Computed values

4H-SiC (P63mc, No. 186), vanadium substituting for Si neighboring Be substituting for Si, lowest formation energy configuration for each q
functional: DFT (r2SCAN)
remark: not checked against measurements
(−1/−2) level relative to the valence band maximum: 1.84 eV
pressure coefficient of the (-1/-2) transition level relative to the valence band maximum: 12 meV/GPa
d[EC − ε(-1/-2)]/dP: -10 meV/GPa